DFT results

| Compound | Space group | Method | Result |
|---|---|---|---|
| IrRhCdPb | F$\bar{4}$3m | LDA+SOC | ΔE$_{f}$ 0.17 eV atom⁻¹ |
| Ta3MoAu2 | Amm2 | HSE06 | atomic volume 17.2 Å^3/atom |
| HgAu$_{2}$ZnGa | P3m1 | r2SCAN | average DOS within approximately ±0.2 eV of the Fermi level 0.282 states/eV per atom |
| Pt$_{2}$Te$_{2}$SeS | Pm | PET-OMat-S (machine-learned potential) | ΔE$_{f}$ -0.37 eV atom⁻¹ |